{"compound": "HCl adsorbed on the hydroxylated monoclinic HfO2 (-111) surface (2.3 terminal OH/nm² and 2.3 bridging OH/nm²)", "system": "molecularly adsorbed at 0.76 per nm²", "method": "r2SCAN+rVV10", "remark": "not checked against measurements; at best metastable, as a reacted form is lower in r2SCAN+rVV10", "E_slab+ads − E_slab − E_ads,free [eV]": -0.61}
{"compound": "near-interface Si DB (back bonds to 2 Si + 1 Ge) in nitrided SiO2/strained Si0.75Ge0.25(110) (lattice-matched to Si)", "system": "0.9 Å into the Si0.75Ge0.25 from interface 2, total charge 0, reaction: Si• + H2 → Si-H + H", "method": "r²SCAN", "remark": "one path at one site in one model; the released atom ends up bonded, not free; only H's modes are counted; the same calculation in HSE06 missed its lab check", "change in forward barrier height due to zero-point energy, for hydrogen [eV]": -0.048, "ZPE correction to Ea,fwd with D in place of H [eV]": -0.034, "zero-point energy correction to the reverse barrier for hydrogen [eV]": -0.161, "ZPVE correction to the reverse reaction barrier with D [eV]": -0.114, "ΔE_ZPE (reaction, H) [eV]": 0.114, "zero-point energy contribution to ΔE of reaction, with deuterium [eV]": 0.080}